LuMnCoSi2 [No. 129]; GGA-PBEsol; largest local moment: 1.71 Bohr magnetons; magnetization: 0.00 T; absolute spin polarisation at the Fermi level: 0.00 %; FM stabilisation energy against the most favourable competing order: -4 meV per magnetic atom